Q: What does B2GP-PLYP-D3(BJ)//ωB97X-D3(BJ) give for NH2⁻ formation from gaseous Ta(NH2)2 by electron-induced ion-pair dissociation, leaving Ta(NH2)⁺ (remark: not checked against measurements; a ground state's spin is unsure)?
A: The 0 K thermochemical threshold energy is 10.70 eV.

Task: estimate the optB88-vdW//r2SCAN+rVV10 result for the reaction Hf(NMe2)4 → C8H23HfN4* + H* (by C-H scission; Hf(NMe2)4 = tetrakis(dimethylamido)hafnium) at a full inhibitor layer of 1,3-diisopropylimidazol-2-ylidene (bound by IiPr → C9H15N2* + ½ H2; 1.3 per nm²), less one molecule per cell, on clean tungsten (110) surface (1.48 nm² cell) (remark: not checked against measurements; its electronic state is in doubt).
Answer: reaction energy before product desorption, relative to the separated reactants -3.07 eV

Task: estimate the DFT-PBEsol result for the polar Pca2₁ phase of ZrO2 with 6.25 cat.% Sc and F on 3.12% of anion sites (stress-free, one quasi-random Zr30Sc2O62F2 cell, single domain, axis 1 the long one and 3 along the polarization as counted from fluorite) (remark: not checked against measurements).
Answer: stress-form piezoelectric constant (e33) -1.42 C/m2, stress-form piezoelectric constant (e31) -1.54 C/m2, stress-form piezoelectric constant (e32) -1.73 C/m2, stress-form piezoelectric constant (e15) -0.28 C/m2 and stress-form piezoelectric constant (e24) 0.70 C/m2

Q: What does B2GP-PLYP-D3(BJ)//ωB97X-D3(BJ) give for the gas-phase dissociative electron attachment e⁻ + Ge(CH2SiMe3)Cl3 → GeCl3 + CH2SiMe3⁻ (remark: not checked against measurements)?
A: The 0 K thermochemical threshold energy is 2.69 eV.

Q: What does DFT-r2SCAN give for Ge on Al's site in alpha-Al2O3 [R-3c] (charge -1, atom: O with 3 Al at 1.79 to 1.90 Å and 1 Ge at 2.08 Å, 2.1 Å from the defect)?
A: The ground-state Bader charge of O is -1.61 e and the change in O Bader charge relative to the perfect crystal is 0.07 e.

Task: estimate the transition-state theory on HSE06-D3(BJ)//r2SCAN+rVV10 result for Mo(CO)6 adsorbed on β-Si3N4(0001) with Si-H and NH surface densities of 6.0 and 6.0 nm⁻² (1.50 nm² cell) (remark: not checked against measurements).
Answer: log10 k_des (k_des in s⁻¹) for desorption of the intact molecule at 150 °C 10.9, log10 k_des (k_des in s⁻¹) for desorption of the intact molecule at 250 °C 12.0 and log10 k_des (k_des in s⁻¹) for desorption of the intact molecule at 350 °C 12.7

Task: estimate the r2SCAN+rVV10 result for the band of the antisymmetric C-H stretch of CH2 bonded to two C (mixed with the antisymmetric C-H stretch of CH3 bonded to C; one mode per cell) at the reacting site after the step O-H* + Si(nPr)(OMe)3 → O-Si(nPr)(OMe)2* + MeOH on (101) surface of α-cristobalite SiO2 with 4.9 Q³ silanols/nm² (1.6 nm² cell) (remark: not checked against measurements; the product may have lower forms).
Answer: integrated IR absorption intensity per cell, polarised along the surface normal 2.2 km/mol

Q: What does ωB97M-V//r2SCAN+rVV10 give for the reaction Ga(CH3)* + F* + CH4(g) → Ga(CH3)2* + HF(g) at the added Ga atom (originally bonded to 6 F) on GaF3(01-12) with one added GaF3 unit (2.01 nm² cell) (remark: not checked against measurements; a state may be metastable)?
A: The reaction energy of the ligand uptake step is 1.19 eV.

Q: What does DFT-PBEsol give for AlN (aluminum nitride) [P6_3mc] (wurtzite structure, in uniaxial strain normal to (0001), lateral lattice held) (remark: not checked against measurements)?
A: The theoretical strength σth without Poisson contraction (uniaxial strain, first Cauchy stress peak) is 39.6 GPa and the engineering tensile strain at peak stress is 15.9 %.

Q: What does B3LYP-D4/C-PCM give for the fourth intermediate in the aqueous cleavage of the Si-O bond of SiF3-OSiH3 (a cluster model of SiO2) by H2PO4⁻ (3 further explicit waters, etchant at 1 mol/L, associative path; at this point: adduct)?
A: The Si-O bond distance (bond to the leaving group) is 1.927 Å.

Task: estimate the LAK on r2SCAN geometries result for a Ga atom (bonded to 4 O; to 6 O without the defect; 3.73 Å from the defect) at an O vacancy (charge +2; the missing O was bonded to 4 In; nearest metals In at 2.1 Å, In at 2.2 Å, In at 2.6 Å, In at 2.9 Å and In at 3.5 Å) in a-InGaZnO (In:Ga:Zn = 2:1:1) (remark: such values missed their lab check; a learned potential made the glass).
Answer: ⁷¹Ga quadrupole coupling C_Q (eQV_zz/h) 14.9 MHz

Q: What does DFT-r2SCAN give for Si-site Al at the (011) twin boundary in NiSi (MnP structure type) (substituting for Si 0.9 Å from the boundary plane, one solute atom per 0.66 nm²) (remark: not checked against measurements)?
A: The energy change on moving the solute from a substitutional site in bulk NiSi to the segregation site is 0.07 eV.

Task: estimate the HSE06 + transition-state theory with r2SCAN prefactors result for an O vacancy occupied by two H in amorphous Ga-Zn oxide with Ga:Zn = 1:2 (mean over sites) (remark: a learned potential made the glass; not checked against measurements).
Answer: log10 rate constant (s⁻¹) at 100 °C for M–H → M′–H transfer over the lowest barrier, q = 0 5.0, log10 rate constant (s⁻¹) at 250 °C for M–H → M′–H transfer over the lowest barrier, q = 0 7.4 and log10 rate constant (s⁻¹) at 400 °C for M–H → M′–H transfer over the lowest barrier, q = 0 8.7

Task: estimate the DFT-r2SCAN result for the bcc W(110) / 7 atomic planes of N-terminated rock-salt TiN(111) / fcc Cu(111) junction (listed from the bottom up, matched at 10:9:12 surface cells, strained by up to 2.2%, each crystal's close-packed rows turned from the last one's by 0° then 29°) (remark: this method missed its lab check; an idealized interface).
Answer: Dupré work of adhesion WA between TiN and the W beneath it 4.83 J m-2 and work of adhesion between the TiN and the upper Cu 2.10 J m-2

Task: estimate the r2SCAN+rVV10 result for the reaction Ru(C6H6)(chd) → C12H13Ru* + H* (by C-H scission; Ru(C6H6)(chd) = (benzene)(1,3-cyclohexadiene)ruthenium) at a full inhibitor layer of acetylacetone (enol) (bound by Hacac → C5H7O2* + ½ H2; 2.5 per nm²) on clean ruthenium (0001) surface (1.57 nm² cell) (remark: not checked against measurements; an unconfirmed saddle; the inhibitors move aside, over an unknown barrier).
Answer: ΔETS (vs. separated reactants) 0.40 eV, surface reaction barrier starting from the adsorbed state 1.28 eV and ΔE‡ shift of the TS level by the inhibitor (inhibited − uninhibited, best site on each) 3.52 eV

Q: What does DFT-r2SCAN give for an N dangling bond (backed by three Ga) with added H near the interface of SiO2 on GaN(1-100) (1.0 Å into the GaN from interface 1) (remark: one site in one model; a lower structure may be missing; not checked against measurements)?
A: The energy released on binding a free H atom, with the defect in charge state 0 both before and after is 4.92 eV, the energy released on binding a free H atom when EF lies at the top of the GaN valence band is 4.92 eV, the energy cost of removing the bound H as a free atom with EF at mid-gap of GaN is 4.62 eV and the binding energy with respect to free atomic hydrogen for a Fermi level at the GaN conduction-band edge (positive means favourable) is 3.44 eV.

Q: What does harmonic transition-state theory on RPBE//rev-vdW-DF2 give for Rh(CH2CHCH2)* + H* -> Rh* + CH3CHCH2* on rhodium(111) (remark: the saddle is only one stage's, and another may be higher; DFT didn't follow the whole path)?
A: The log₁₀(k1/s⁻¹), forward step, per site with θ = 1 for each adsorbed reactant, T = 200 °C is 1.0, the log₁₀(k1/s⁻¹), forward step, per site with θ = 1 for each adsorbed reactant, T = 300 °C is 3.0, the log₁₀(k1/s⁻¹), forward step, per site with θ = 1 for each adsorbed reactant, T = 400 °C is 4.4 and the 300 °C reverse rate constant per site at unit coverages, log10(k/s⁻¹) is 10.3.

Task: estimate the PBEsol on r2SCAN geometries result for the superlattice extrinsic stacking fault on (111) in Cu3Pt [Pm-3m] (with a shift of 1/3[-1-12] on each of two neighbouring planes) (remark: the same calculation in r2SCAN missed its lab check).
Answer: planar fault energy 90.8 mJ/m²

Q: What does r2SCAN+rVV10 give for a Cl atom (in ClSi; bonded to Si) of reacted SiCl2 (split into ClSi (on Cu) and Cl (on Cu)) on bare Cu(111) (coverage 1.14 per nm²) (remark: other products may be lower)?
A: The bond length d(Cl-Si) is 2.04 Å and the height along the surface normal, measured from the adsorbate-free slab's topmost heavy atom is 3.7 Å.

Q: What does r2SCAN+rVV10 give for MoF6 on an unpassivated rutile SnO2(110) surface (coverage 0.78 per nm², intact) (remark: not checked against measurements; the gap nearly closes, so it's sensitive to the cell and method; depends on the slab's thickness; at best metastable, as a reacted form is lower in r2SCAN+rVV10)?
A: The E_slab+ads − E_slab − E_ads,free is -1.04 eV.

Q: What does DFT-r2SCAN give for the 12 non-hydroxyl O atoms (those within 4 Å of the defect) at interstitial H (charge -1; as a hydroxyl; nearest metals Zn at 2.4 Å, Ga at 2.5 Å, Ga at 2.7 Å, Zn at 2.9 Å and Zn at 2.9 Å) in a-InGaZnO4 (remark: not checked against measurements; a learned potential made the glass; it may ionize in a larger cell; metals trap two of the electrons, and in HSE06 such forms are almost never as stable as charge +1; without the cell's charged background, about 0.2 eV higher per unit of positive charge)?
A: The average initial-state O 1s BE shift vs. the same atoms in the defect-free cell is -0.07 eV.

Task: estimate the DFT-r2SCAN result for interstitial F next to interstitial O in zinc-blende SiGe [F-43m] (an ordered alloy, charge -1, Cs symmetry, local vibrational mode: the 6th highest of 7 found about its light atoms, in a phonon gap) (remark: the defect has a further local mode, which wasn't calculated).
Answer: fractional contribution of a nearby germanium atom to the kinetic energy of the mode (greater of 2 such contributions) 0.22, mode kinetic energy fraction on the defect F 0.20, mode kinetic energy fraction on the smaller contributor of 2 nearby Ge atoms 0.11, mode kinetic energy fraction on the defect O 0.04, fractional contribution to the mode kinetic energy from a Ge neighbour 1.81 Å away from the O of the defect 0.04 and fractional contribution to the mode kinetic energy from a Si neighbour 1.63 Å away from the O of the defect 0.03

Q: What does CCSD(T)//ωB97X-D3(BJ) give for the gas-phase dissociative ionization e⁻ + SiCl3(NH3) → SiCl2(NH3) + Cl⁺ + 2 e⁻ (remark: not checked against measurements)?
A: The 0 K thermochemical threshold energy is 15.10 eV.

Q: What does RPBE//rev-vdW-DF2 give for the dissociation of adsorbed SiH3N(CH3)2 into adsorbed N(CH3)2 and SiH3 on Si-terminated ZrSi2(021) (lattice parameters c < a < b) (remark: not checked against measurements)?
A: The reaction energy for separately adsorbed reactants and products is -1.23 eV.